Calculated properties

## SrCa2WN4 (Pmn21), at 600 K
r2SCAN results
cutoff frequency for 50% of the phonon heat transport: 49 cm⁻¹
cutoff frequency for 90% of the phonon heat transport: 154 cm⁻¹